DFT results

## KCuO2 (Cmcm), electrons
r2SCAN with spin–orbit coupling results
remark: The undoped crystal's own electrons and holes change the coefficient by 10 μV/K or more up to 10¹⁸ per cm³ at 900 K, and the second set's often at heavier doping and lower temperature too. Those values hang on the gap, and on giving electrons and holes the same relaxation time. r2SCAN usually makes a gap too narrow. HSE06 gives these bands a gap of 2.97 eV
(PF/τ)_max (300 K): 23 ×10¹⁰ W/(m K² s)
(PF/τ)_max (600 K): 53 ×10¹⁰ W/(m K² s)
(PF/τ)_max (900 K): 66 ×10¹⁰ W/(m K² s)